First-principles data

formula & system & theory & remark & adsorption energy for molecular (undissociated) adsorption, negative if favorable [eV] \\
\hline
non-crystalline SiO$_{2}$ with 4.1 surface OH groups per square nanometer & 3-hexyne adsorbed, 1.45 nm² supercell & optB88-vdW//r2SCAN+rVV10 & not checked against measurements; one patch of a glass that a learned potential made; the slab has a lower form & -1.01 \\
bare W(110) & HfI4 adsorbed on a full inhibitor layer of aniline (bound by aniline → C6H6N* + ½ H2; 2.0 per nm²), less one molecule per cell,, 1.48 nm² cell & optB88-vdW//r2SCAN+rVV10 & not checked against measurements & -4.04 \\
amorphous Si$_{3}$N$_{4}$ with 4.3×10¹⁴ cm⁻² NH$_{2}$ and 4.3×10¹⁴ cm⁻² NH & tetrakis(dimethylamido)hafnium adsorbed on a full inhibitor layer of HCOOH (bound by HCOOH + NH2* → CHO2* + NH3; 4.3 per nm²), 1.16 nm² supercell & rev-vdW-DF2//r2SCAN+rVV10 & not checked against measurements; one patch of a glass that a learned potential made; the slab has a lower form & -0.87 \\
non-crystalline HfO$_{2}$ with 6.7 surface OH groups per square nanometer & trichloro(cyclopentadienyl)hafnium adsorbed on a full inhibitor layer of (dimethylamino)trimethylsilane (bound by SiMe3(NMe2) + H* → SiC3H9* + C2H7N; 2.5 per nm²), less one molecule per cell,, 1.19 nm² supercell & ωB97M-V//r2SCAN+rVV10 & not checked against measurements; includes a rearrangement of the surface; one patch of a glass that a learned potential made & -1.53 \\
non-crystalline Al$_{2}$O$_{3}$ with 7.2 surface OH groups per square nanometer & tricarbonyl(cycloheptatriene)molybdenum adsorbed on a full inhibitor layer of acetylacetone (enol) (bound by Hacac + OH* → C5H7O2* + H2O; 3.6 per nm²), less one molecule per cell,, 1.11 nm² supercell & HSE06-D3(BJ)//r2SCAN+rVV10 & not checked against measurements; one patch of a glass that a learned potential made; the slab has a lower form & -0.73 \\
clean ruthenium (0001) surface & isopropoxodimethylaluminium adsorbed on a full inhibitor layer of (dimethylamino)trimethylsilane (bound by SiMe3(NMe2) → SiC5H14N* + ½ H2; 1.9 per nm²), 1.57 nm² supercell & r2SCAN+rVV10 & not checked against measurements; the inhibitors move aside, over an unknown barrier & -1.11 \\